Simulation summary

According to hybrid DFT (HSE06), Cs2KAlBi2 (Ibam) has a theoretical energy band gap of 0.98 eV.

At the DFT (r2SCAN) level, WPdPt4 (Pmmm) shows a theoretical energy band gap of 0.00 eV.

At the DFT (r2SCAN) level, MgS (P42/mnm) shows a theoretical energy band gap of 4.07 eV.

According to hybrid DFT (HSE06), MnAm2SbO7 (Imma) has a theoretical energy band gap of 0.69 eV.

According to hybrid DFT (HSE06), Bi3PoCl7 (P3m1) has a theoretical energy band gap of 2.89 eV.

According to DFT (r2SCAN), Ca2Pd4InGe3 (P-4m2) has a theoretical energy band gap of 0.00 eV.

According to hybrid DFT (HSE06), Cs2MgV3F12 (C2/m) has a theoretical energy band gap of 0.00 eV.

At the DFT (r2SCAN) level, Au4GaSn (C2/m) shows a theoretical energy band gap of 0.00 eV.

According to GW (G0W0 from r2SCAN), BaNi2Sn2O7 (I4/mmm) has a theoretical energy band gap of 2.46 eV.

At the DFT (r2SCAN) level, TiCrRh6 (P4/mmm) shows a theoretical energy band gap of 0.00 eV.

At the hybrid DFT (HSE06) level, CrV5O12 (C2) shows a theoretical energy band gap of 2.11 eV.

According to hybrid DFT (HSE06), TlGeVTe3 (P21/m) has a theoretical energy band gap of 0.22 eV.

According to DFT (r2SCAN), Rb3NpO4 (P2/c) has a theoretical energy band gap of 1.17 eV.

According to hybrid DFT (HSE06), Sr3Fe2RuO9 (P4/mmm) has a theoretical energy band gap of 0.00 eV.

At the hybrid DFT (HSE06) level, Fr5PaO5 (C2/m) shows a theoretical energy band gap of 2.29 eV.

At the hybrid DFT (HSE06) level, K3La2CeTe6 (C2/m) shows a theoretical energy band gap of 2.19 eV.